DFT results

We ran r2SCAN ΔSCF on r2SCAN+rVV10 geometries on a surface N atom (bonded to 2 H and Si, and to Al of the adsorbate; donating an H bond to N; level with the adsorbate-free surface's top heavy atom; one of 2 alike) beside the adsorbed product of the step N-AlMe2* + NH3 → N-AlMe(NH2)* + CH4 (earlier: AlMe3 monomer binds at N-H and loses Me as CH4) on (0001) face of beta-Si3N4 bearing 6.0 NH2 and 6.0 NH species per square nanometre (coverage 0.67 per nm²) (remark: its lab check passed, but had no case like this; the product may have lower forms) and found that its N 1s core-level binding energy (CLBE, from the surface's pre-adsorption vacuum level, aligned to one measured peak) is 402.85 eV, its nitrogen 1s core-electron binding energy shift (ΔCEBE) from the same level in the substrate is 2.43 eV, its initial-state component of the N 1s binding energy shift with respect to the substrate line is 1.59 eV and its ΔBE_final(N 1s) vs. substrate peak is 0.84 eV.